Calculated properties

Task: estimate the PW6B95-D3(BJ)//ωB97X-D3(BJ) result for the gas-phase ligand exchange Pt(CH$_3$)$_2$(cod) + SiH$_2$Cl$_2$ → PtH(CH$_3$)(cod) + SiHCl$_2$CH$_3$ (cod: 1,5-cyclooctadiene) (remark: not checked against measurements; part of the path wasn't followed, so the barrier may be higher).
Answer: ΔH$_{TS}$ (298 K, singlet, step 1 of 2, vs. separated reactants) 46.8 kJ/mol

Q: What does rev-vdW-DF2 give for Ti(CH$_2$)(CH$_3$)(ads) → Ti(CH$_3$)(ads) + CH$_2$(ads) on mixed-terminated (Si/Ti) Ti$_5$Si$_3$(0001) (remark: the program warned about an electronic state)?
A: The titanium-carbon distance in the activated complex (bond being broken) is 2.55 Å, the ν‡ (magnitude of the imaginary frequency, fixed slab) is 56 cm^-1, the net charge on the adsorbate at the saddle point (Bader partitioning) is -0.65 e and the zero-point vibrational energy correction to the forward reaction barrier is -0.01 eV.

Q: What does HISS give for a vacancy on a W site near the interface of amorphous HfO$_2$ on monolayer WS$_2$ (3.1 Å into the monolayer WS2 from interface 2, at a site bonded to 6 S, Fermi level at the VBM of monolayer WS2, against bcc W) (remark: one site in one model; not converged with the cell's size; a hybrid's energy for a metal is a doubtful reference; not checked against measurements)?
A: The defect formation energy E$_f$ for q = +2 is 6.36 eV and the defect formation energy E$_f$ for q = -4 is 14.12 eV.

Task: estimate the HSE06 ΔSCF on r²SCAN geometries result for an In atom (neighbours O at 2.06, 2.11, 2.15, 2.37 and 2.57 Å; H at 1.85 Å; nearest metal Ga at 3.28 Å; 1.85 Å from the defect) at interstitial H (charge -1; as H on metal; nearest metals In at 1.9 Å, In at 1.9 Å, Ga at 2.6 Å, In at 3.2 Å and Ga at 3.3 Å) in amorphous In-Ga mixed oxide with a molar In-to-Ga ratio of 2:1 (remark: not checked against measurements; a learned potential made the glass; usually not the lowest form at this charge; includes a lasting rearrangement of the glass; without the cell's charged background, about 0.2 eV higher per unit of positive charge).
Answer: In 3d XPS binding energy shift vs. the mean over In atoms in the defect-free film -0.29 eV

Q: What does HSE06 on r²SCAN geometries give for an O atom (of a hydroxyl; neighbours Ga at 1.85 Å (which has 4 O), Zn at 2.10 Å (4 O), Zn at 2.23 Å (3 O); H at 1.017 Å; 1.02 Å from the defect) at interstitial H (charge -1; as a hydroxyl; nearest metals Ga at 2.2 Å, Zn at 2.4 Å, Zn at 2.5 Å, Ga at 2.5 Å and Zn at 2.6 Å) in amorphous oxide with a metal composition of In:Ga:Zn = 1:2:1 (remark: such values missed their lab check; a learned potential made the glass; metals trap two of the electrons, and in HSE06 such forms are almost never as stable as charge +1; includes a lasting rearrangement of the glass)?
A: The ¹⁷O quadrupole coupling C_Q (eQV_zz/h) is 4.64 MHz and the η (EFG) is 0.76.

Task: estimate the PBEsol ΔSCF on r²SCAN geometries result for a beryllium-on-gallium substitution neighboring a carbon-on-oxygen substitution in monoclinic gallium(III) oxide (charge +3, on the Ga site with 6 O at 1.94 to 2.07 Å and the O site with 4 Ga at 1.87 to 2.07 Å, atom: Be with 4 O at 1.56 to 1.82 Å and 2 Ga at 2.53 Å, part of the defect) (remark: such values missed their lab check, which had only other elements).
Answer: Be 1s core-level binding energy shift relative to substitutional Be on the Ga site in charge state -1 2.06 eV

Q: What does r²SCAN ΔSCF on r²SCAN+rVV10 geometries give for a C atom (bonded to 3 H and C) of intact adsorbed EtCOOH on OH-terminated m-ZrO$_2$($\bar{1}$11) (4.5 bridging OH nm⁻²) (coverage 0.75 per nm²) (remark: not checked against measurements; at best metastable, as a reacted form is lower; a bond of the surface opens)?
A: The C 1s core-level shift relative to C bonded to 3 H and C in gas-phase EtCOOH is -1.03 eV, the initial-state part of the C 1s shift (relative to C bonded to 3 H and C in gaseous EtCOOH) is 0.04 eV and the final-state (screening) part of the C 1s shift (relative to C bonded to 3 H and C in gaseous EtCOOH) is -1.07 eV.

Task: estimate the r²SCAN result for an O atom (bonded to 2 In, 1 Ga and 1 Zn; 2.32 Å from the defect) at interstitial H (charge -1; as a hydroxyl; nearest metals In at 2.4 Å, Ga at 2.5 Å, Ga at 2.7 Å, In at 2.8 Å and In at 2.8 Å) in amorphous oxide with a metal composition of In:Ga:Zn = 1:4:1 (remark: such values missed their lab check; a learned potential made the glass; metals trap two of the electrons, and in HSE06 such forms are almost never as stable as charge +1; includes a lasting rearrangement of the glass).
Answer: ¹⁷O quadrupole coupling C_Q (eQV_zz/h) 3.62 MHz and η (EFG) 0.56

Q: What does HSE06 give for a Si vacancy close to the SiO$_2$/strained Si$_{0.75}$Ge$_{0.25}$(110) interface (in-plane lattice constant of Si) (0.8 Å into the Si0.75Ge0.25 from interface 2, at a site bonded to 1 O + 3 Si, Fermi level at the VBM of Si0.75Ge0.25, against Si) (remark: one site in one model; includes a wider rearrangement of the stack; not converged with the cell's size; not checked against measurements)?
A: The defect formation energy E$_f$ for q = 0 is 2.29 eV.

Task: estimate the dielectric-dependent range-separated hybrid r²SCAN result for substitutional defect Si_Se in an unsupported 1T-HfSe$_2$ sheet one monolayer thick (remark: depends on the cell's size; such values missed their lab check).
Answer: (0/-) acceptor level above the valence band 1.23 eV, (0/-) acceptor level below the conduction band 0.82 eV and (0/-1) charge transition level relative to the vacuum level -5.26 eV

Q: What does r²SCAN give for a carbon-on-oxygen substitution neighboring copper in an interstitial position in alpha-aluminum oxide [R$\bar{3}$c] (charge -1)?
A: The Bader effective charge of an individual Al atom at a distance of 1.8 Å from the defect center is 2.45 e, the Bader effective charge of an individual Al atom at a distance of 2.0 Å from the defect center is 2.46 e, the Bader effective charge of an individual Al atom at a distance of 2.1 Å from the defect center is 2.48 e, the O Bader charge averaged over 2 atoms located 2.4 Å from the center of the defect is -1.65 e, the O Bader charge averaged over 2 atoms located 2.5 Å from the center of the defect is -1.67 e and the Bader effective charge of an individual Al atom at a distance of 2.7 Å from the defect center is 2.49 e.

Q: What does HSE06 give for Be on Al's site next to a vacancy of Al in wurtzite AlN [P63mc] (charge -1, spin 3/2, about Cs symmetry, nucleus: N with 1 Be at 1.76 Å and 2 Al at 1.87 Å, with the most spin) (remark: a state with opposed spins is lower; the ground state is unsure)?
A: The principal component of A(¹⁴N) with the smallest absolute value is -3.55 MHz, the ¹⁴N HFC principal value A$_{ii}$ (second largest in magnitude) is -3.58 MHz, the ¹⁴N hyperfine A-tensor eigenvalue with the largest absolute value is 32.3 MHz and the core contribution to A$_{iso}$(¹⁴N) is -12.1 MHz.

Task: estimate the RPBE//rev-vdW-DF2 result for SiH$_2$Cl$_2$ on δ-Ni$_2$Si(100) in the b < a < c setting, Ni-terminated, precovered with CO (5.7 nm⁻²) (1.05 nm² cell) (remark: the same calculation in rev-vdW-DF2 missed its lab check on clean surfaces; the layer rearranges into a higher form than its reference, and a lower one may exist; an adsorbed state may be short-lived; it may split as it lands).
Answer: change in adsorption energy relative to the clean surface (positive = weaker binding) 0.92 eV

Q: What does r²SCAN on HSE06 geometries give for a lithium-on-zinc substitution neighboring fluorine in an interstitial position in IGZO (InGaZnO$_4$) [P2/m] (Ga and Zn ordered in rows, charge +1, spin 3/2, about C1 symmetry, nucleus: O with 1 Ga at 1.89 Å and 2 Zn at 2.00 to 2.02 Å, 5.77 Å from the atom with the most spin)?
A: The ¹⁷O C$_Q$ is -6.03 MHz and the Voronoi spin population of the atom is 0.448 electrons.

Q: What does optB88-vdW on rev-vdW-DF2 geometries give for an ordered monolayer of the amine C8H19N (R-NH2 → RNH2*, R = octyl) on bare hexagonal La$_2$O$_3$(0001) (4.99 molecules per nm², 2 per cell) (remark: not checked against measurements)?
A: The reaction energy per molecule relative to the uncoated surface and gas-phase molecules (negative = favorable) is -1.35 eV.

Task: estimate the r²SCAN+rVV10 result for the band of the C-H stretch of CH3 bonded to N (the higher in wavenumber of 2 such; 2 modes per cell) at the reacting site before the step SiMe3* → SiMe2* + Me* (earlier: SiMe3(NMe2) dissociates at its bond to NMe2) on Ir(111) with no preadsorbed species (1.0 nm² cell).
Answer: ⟨d⟩ of the stretching bonds 1.096 Å and Cartesian spring constant between the bonded atoms along the internuclear axis 28.9 eV/Å²

Q: What does r²SCAN+rVV10 with HSE06 band edges give for a scandium-on-molybdenum substitution in 2H-molybdenum diselenide (in the growth that favours it most, with chemical potentials relative to the elements of -4.95 eV for Sc and -2.27 eV for Mo) (remark: not checked against measurements)?
A: The E$_{form}$ at the VBM (q = 0) is 2.48 eV, the E$_{form}$ at the VBM (q = -1) is 2.82 eV, the E$_{form}$ at the VBM (q = -2) is 3.62 eV, the E$_{form}$ at the VBM (q = -3) is 4.92 eV and the ΔH$_f$ (E$_F$ = E$_{VBM}$ + E$_g$/2) is 2.12 eV.

Task: estimate the r²SCAN result for a copper-on-aluminum substitution in rhombohedral perovskite LAO (net spin 0 μB at charge +2 and 1 μB at charge +1) (remark: the spin is unsure; one charge would lose its carrier to a band).
Answer: configuration coordinate displacement ΔQ for the +2/+1 transition 1.36 amu^½ Å and maximum ionic displacement between the +2 and +1 charge states 0.09 Å

Q: What does r²SCAN on HSE06 geometries give for a boron-on-gallium substitution neighboring a scandium-on-gallium substitution in gallium(III) nitride (GaN) (charge +1, spin 1/2, about Cs symmetry, nucleus: N with 4 Ga at 1.93 to 1.96 Å, 2.98 Å from the atom with the most spin, mean of 2 alike)?
A: The e²Qq/h (¹⁴N) is 0.20 MHz and the Voronoi spin population of the atom is 0.053 electrons.

Q: What does r²SCAN+rVV10 give for a free-standing (0001) film of 7 cation layers cut from wurtzite (P63mc) ZnO (2×2 cell, with 2 × (OH⁻ added on the positive face and H⁺ added on the negative face), doped with 1 Ga for Zn and 1 N for O per 36 Å² cell, dopants in the outermost cation layer at the polarization's negative face) (remark: not checked against measurements)?
A: The mean change on doping in the bond vectors of cation layer 7, counted from the polarization's positive face is 0.15 Å.

Q: What does r²SCAN+rVV10 give for one Pt atom adsorbed on 6% biaxially tensile-strained free-standing pristine monolayer 1H-WSe$_2$ (at the transition state for passing through)?
A: The perpendicular distance from the mid-plane of the sheet is 1.00 Å, the net Bader charge of Pt is -0.41 e, the Hirshfeld magnetic moment of Pt is 0.00 Bohr magnetons, the total spin moment M$_{tot}$ is 0.0 Bohr magnetons, the nearest-neighbor Pt–Se distance is 2.42 Å and the nearest-neighbor Pt–W distance is 2.47 Å.

Task: estimate the r²SCAN result for C on S's site next to N on S's site in 2H-MoS2 [P63/mmc] (2H polytype, at the measured lattice, charge -1, C3v symmetry, atom: the defect's C, with 1 N and 3 Mo as neighbours).
Answer: largest eigenvalue of the on-site force-constant matrix (all other atoms held fixed) 22.3 eV/Å², middle eigenvalue of the on-site force-constant matrix with all other atoms held fixed 22.1 eV/Å² and self-force constant along the softest principal axis with the rest of the lattice frozen 15.3 eV/Å²

Q: What does LAK on r²SCAN geometries give for a Ga atom (with a share of the trapped electrons; neighbours O at 1.88, 1.94 and 2.08 Å; nearest metal Ga at 2.38 Å; 4.11 Å from the defect) at interstitial H (charge -1; as a hydroxyl; nearest metals Ga at 2.4 Å, Ga at 2.5 Å, Ga at 2.9 Å, Ga at 3.0 Å and Ga at 3.2 Å) in amorphous Ga-Zn oxide (Ga:Zn = 5:1) (remark: such values missed their lab check; a learned potential made the glass; metals trap two of the electrons; includes a lasting rearrangement of the glass)?
A: The C_Q(⁷¹Ga) is -35.4 MHz and the η (EFG) is 0.49.

Task: estimate the RPBE on rescaled rev-vdW-DF2 geometries result for Sc-doped stepped Mo(321) (one dopant atom on the Mo site 0.7 Å below the surface) (remark: the same calculation in rev-vdW-DF2 missed its lab check on pure metals).
Answer: ΔE$_{sub}$ (Sc from Sc(s), Mo to Mo(s)) -0.97 eV and ΔE$_{seg}$ (this site minus the equivalent site at 4.0 Å depth) -0.95 eV

Task: estimate the HSE06 result for Mn on Mo's site beside an adatom of H in free-standing monolayer 2H-MoTe2 (remark: the same atoms are lower as another defect; such sites, shapes and spins missed their lab check).
Answer: q$_{Bader}$(Mn), charge state 0 0.80 e, shortest H–Te interatomic distance at charge 0 1.69 Å, z(H) − z(outer atomic plane), charge state q = 0 1.34 Å, q$_{Bader}$(H), charge state 0 -0.23 e, shortest Mn–Te interatomic distance at charge -1 2.61 Å and q$_{Bader}$(Mn), charge state -1 0.80 e

Q: What does r²SCAN+rVV10//rev-vdW-DF2 give for the reaction Rh(C2H4)2(acac)* → Rh(C2H4)2* + acac* on Rh(211) precovered with 7.9 NH per nm² (1.78 nm² cell, acac: acetylacetonate) (remark: the same calculation in rev-vdW-DF2 missed its lab check on clean surfaces' barriers; the slab's lower magnetic state isn't used; it binds differently on the clean surface)?
A: The ΔE$_{TS}$ relative to the clean surface (gas-phase reference for both) is 3.19 eV.

Q: What does HSE06 on r²SCAN geometries give for an O atom (neighbours Zn at 1.86 Å (which has 2 O), Zn at 1.94 Å (4 O), In at 2.06 Å (5 O); 3.39 Å from the defect) at an O vacancy holding one H (charge -1; as H on metal; the missing O was bonded to 1 In and 3 Zn; nearest metals Zn at 1.7 Å, Zn at 1.9 Å, Zn at 2.0 Å, In at 2.4 Å and Zn at 3.6 Å) in amorphous In-Ga-Zn oxide (In:Ga:Zn = 1:1:4) (remark: such values missed their lab check; a learned potential made the glass; it may ionize in a larger cell; metals trap two of the electrons, and in HSE06 such forms are almost never as stable as charge +1; includes a lasting rearrangement of the glass)?
A: The ¹⁷O quadrupole coupling C_Q (eQV_zz/h) is 4.71 MHz and the η (EFG) is 0.70.

Q: What does r²SCAN give for H_i in a-In-Si-Zn-O (In:Si:Zn = 3:1:2) (charge 0, with H bonded to Zn at 1.76 Å, In at 2.43 Å, and 1.99 Å from the nearest O) (remark: a learned potential made the glass)?
A: The H Bader charge is -0.12 e.

Q: What does r²SCAN with HSE06 band edges give for a calcium-on-beryllium substitution in wurtzite beryllia [P6$_3$mc]?
A: The highest stable charge state is 1 e and the minimum stable charge q$_{min}$ is -2 e.

Task: estimate the PBEsol on rescaled r²SCAN geometries result for a substrate-free layer, 0.35 nm thick, parallel to the (111) plane of purple gold (AuAl$_2$) [Fm$\bar{3}$m] (3 atomic layers, both faces Al-terminated and cut 0.87 Å above the next Au layer, 300 K, current along [10-1]) (remark: not checked against measurements).
Answer: G$_{ball}$/W 4.64 G₀/nm, Sharvin conductance per unit area 1.04 ×10¹⁵ S/m², ballistic G/A as a fraction of the bulk value 1.45 and CRTA conductivity divided by the bulk value at identical τ 1.33

Q: What does r²SCAN give for an In atom (bonded to 6 O at 2.06 to 2.56 Å) in amorphous oxide with a metal composition of In:Ga:Zn = 2:1:2 (defect-free, quenched sample 7) (remark: such values missed their lab check, which had only other elements; a learned potential made the glass)?
A: The C_Q (e²qQ/h) of ¹¹⁵In is 232 MHz and the η (EFG) is 0.66.

Q: What does RPBE-D3//r²SCAN+rVV10 give for CHF$_3$ adsorbed on the clean GaAs(110) surface (coverage 0.74 per nm², intact) (remark: the same calculation in r2SCAN+rVV10 missed its lab check)?
A: The adsorption energy, defined as E(adsorbate/surface) − E(surface) − E(free adsorbate) is -0.15 eV.